1. Ge1 Hg1 Te4 Zn1 [C2]: DFT-HSE06 (remark: doubtful: it includes the strain energy of another functional's geometry) energy of mixing from Hg2GeTe4 and Zn2GeTe4 in the I-4 structure 11.81 meV/atom